{"formula": "monoclinic HfO2", "sg": "P21/c", "case": "H_i–Ta_Hf pair, net spin 0 μB at charge +2 and 1 μB at charge +1, in a metastable form at charge +1", "xc": "HISS", "remark": "one charge is never the lowest (negative U); the pair isn't bound at some charges; the host also self-traps holes; such values missed their lab check", "vertical emission energy for radiative capture of a hole by the defect in charge state +1 [eV]": 3.89, "vertical photoionization energy for hole emission from charge state +2 [eV]": 5.83}
{"formula": "ZrSiO4", "sg": "I41/amd", "case": "vacancy of Zr, net spin 1 μB at charge +1 and 0 μB at charge 0", "xc": "HISS", "remark": "such values missed their lab check", "vertical photoluminescence energy for electron capture at charge +1 [eV]": 3.98, "vertical photoionization energy for electron emission from charge state 0 [eV]": 7.29, "vertical emission energy for radiative capture of a hole by the defect in charge state 0 [eV]": 0.12, "vertical photoionization energy for hole emission from charge state +1 [eV]": 3.43}